DFT results

[MACE-MPA-0 (machine-learned potential)] YAlSi2O7 (space group C2/m, No. 12): VRH shear modulus G = 47.99 GPa, polycrystalline Young's modulus (Hill) = 129.1 GPa
[LDA] ordered In0.25Ga0.25Al0.5Sb (space group P-4m2, No. 115): hole conductivity effective mass (directional harmonic mean) = 0.099 m0, VRH shear modulus G = 29.80 GPa, polycrystalline Young's modulus (Hill) = 75.47 GPa, elastic tensor component C11 = 99.35 GPa, elastic tensor component C12 = 22.61 GPa